RbFeOsO6 (space group P312) by r²SCAN+U → separation of the two highest valence bands in the VBM spin channel 0.00 eV
C14H20CoN8O8 (space group P-1, triclinic) by r²SCAN+rVV10 → separation of the two highest valence bands in the VBM spin channel 0.06 eV, depth of the opposite-spin valence-band top below the VBM 0.25 eV
Tl2ScPuS4 (space group P2/m, monoclinic) by r²SCAN+rVV10 → separation of the two highest valence bands in the VBM spin channel 0.17 eV
RaLa2CoS5 (space group I4/mcm) by r2SCAN → separation of the two highest valence bands in the VBM spin channel 0.09 eV
ReHCl6 (space group P-1, triclinic) by r²SCAN+rVV10 → separation of the two highest valence bands in the VBM spin channel 0.02 eV
Rb3CmSb2O6 (space group P-3m1, trigonal) by r2SCAN → separation of the two highest valence bands in the VBM spin channel 0.19 eV
Na5PuO5 (space group C2/m, monoclinic) by r2SCAN → separation of the two highest valence bands in the VBM spin channel 0.00 eV
Ac5Ru2O12 (space group C2/m, monoclinic) by r2SCAN → separation of the two highest valence bands in the VBM spin channel 0.10 eV
BaMnGaF7 (space group C2/c, monoclinic) by r²SCAN+U → separation of the two highest valence bands in the VBM spin channel 0.00 eV, depth of the opposite-spin valence-band top below the VBM 0.85 eV
RbCeNiSe3 (space group Cmcm) by r²SCAN+rVV10 → separation of the two highest valence bands in the VBM spin channel 0.00 eV
RbCa2CeCl8 (space group P2/m) by r²SCAN+U → separation of the two highest valence bands in the VBM spin channel 1.42 eV, depth of the opposite-spin valence-band top below the VBM 1.42 eV
Sr3Ti2VO8 (space group P-3m1) by r²SCAN+U → separation of the two highest valence bands in the VBM spin channel 0.04 eV
lishizhenite (ZnFe2(SO4)4·14H2O) by r²SCAN+U+rVV10 → separation of the two highest valence bands in the VBM spin channel 0.01 eV
orthorhombic Pr2NiO4 (space group Cmce, orthorhombic) by r²SCAN+U → separation of the two highest valence bands in the VBM spin channel 0.77 eV
YCrTeO6 (space group P-31c, trigonal) by r²SCAN+U → separation of the two highest valence bands in the VBM spin channel 0.00 eV
Na3RuCl7 (space group Cm) by r²SCAN+rVV10 → separation of the two highest valence bands in the VBM spin channel 0.53 eV
Ni2O(SO4) (space group I4_1/amd, tetragonal) by r²SCAN+U → separation of the two highest valence bands in the VBM spin channel 0.29 eV
Cs2TlVBr6 (space group Fm-3m, cubic) by r²SCAN+U+rVV10 → separation of the two highest valence bands in the VBM spin channel 0.00 eV
CaYbInSe4 (space group Pnma, orthorhombic) by r²SCAN+rVV10 → separation of the two highest valence bands in the VBM spin channel 0.00 eV
TlRu(HF2)F4 (space group P1) by r2SCAN → separation of the two highest valence bands in the VBM spin channel 0.65 eV
LiCoP2O7 (space group P2_1, monoclinic) by r²SCAN+U → separation of the two highest valence bands in the VBM spin channel 0.05 eV
BaAlIrO6 (space group P312, trigonal) by r2SCAN → separation of the two highest valence bands in the VBM spin channel 0.33 eV
HgCrSbCl6 (space group P312, trigonal) by r²SCAN+U+rVV10 → separation of the two highest valence bands in the VBM spin channel 0.07 eV
NbFeRuGa (space group F-43m, cubic) by r2SCAN → separation of the two highest valence bands in the VBM spin channel 0.00 eV
GdHIBr (space group P6_3mc, hexagonal) by r²SCAN+rVV10 → separation of the two highest valence bands in the VBM spin channel 0.02 eV
Zn3Fe9(PO4)8 (space group P-1, triclinic) by r²SCAN+U → separation of the two highest valence bands in the VBM spin channel 0.00 eV, depth of the opposite-spin valence-band top below the VBM 0.01 eV
U3O8 (space group Cmmm, orthorhombic) by r²SCAN+U → separation of the two highest valence bands in the VBM spin channel 0.00 eV
BaNd2CoO5 (space group Immm, orthorhombic) by r²SCAN+U → separation of the two highest valence bands in the VBM spin channel 0.22 eV
Ba3FeSbO7 (space group I4mm, tetragonal) by r²SCAN+U → separation of the two highest valence bands in the VBM spin channel 0.49 eV
RbMnPdCl6 (space group Cm) by r²SCAN+U+rVV10 → separation of the two highest valence bands in the VBM spin channel 0.01 eV
Li6MnBr8 (space group Fm-3m, cubic) by r²SCAN+U → separation of the two highest valence bands in the VBM spin channel 0.19 eV
O2F (space group Cm, monoclinic) by r²SCAN+rVV10 → separation of the two highest valence bands in the VBM spin channel 1.16 eV